Simulation summary

| formula | space group | case | method | electron band mass [mₑ] |
|---|---|---|---|---|
| Ta₂CuNaO₆ | R3 | at 2 GPa | mBJ | 0.76 |
| ZrSiC₂ | R3m | on the lattice of TiSiC2 | BLYP | 0.49 |